formula	case	method	remark	work function Φ of the uncoated substrate [eV]
unmodified copper (100)	ordered monolayer of the thiol C4H10S (R-SH → RS* + ½ H2, R = butyl), 2-molecule cell, 5.26 molecules/nm²	optB88-vdW on rev-vdW-DF2 geometries	not checked against measurements; noisy by about 0.05 eV	4.83